Calculated properties

Formula & Symmetry & System & Functional & Nearest-neighbour Br–Hf distance, charge state +1 [Å] & Br dopant offset from the lattice site at q = +1 [Å] \\
\hline
o-HfO$_{2}$ & Pca2$_{1}$, No. 29 & bromine at the oxygen position, Wyckoff 4a site, coordinated by 3 Hf and 1 O, mean neighbour distance 2.21 Å & DFT (r2SCAN) & 2.43 & 0.32 \\